Simulation summary

Crystal & Space group & Case & Method & Remark & Change in relaxed work of separation per Te atom (bulk-to-surface segregation energy, negative if embrittling) [eV] & Change in relaxed work of separation ΔW$_{sep}$/W$_{sep}$,0 relative to the pure crystal [%] & Relaxed work of separation W$_{sep}$ (both surfaces combined) [J m⁻²] \\
\hline
silicon (Si) & #227 & cleavage through a sheet of Te on Si sites in the (111) plane, tellurium sheet concentration 1.95/nm², equivalent to 1 in every 4 primitive planar cells, neutral supercell, split at an interlayer distance of 2.36 Å & r2SCAN+rVV10 on r2SCAN geometries & not checked against measurements; may depend on the slab's thickness; less certain, as the guest may lift the face's reconstruction & -2.92 & -27.7 & 2.39 \\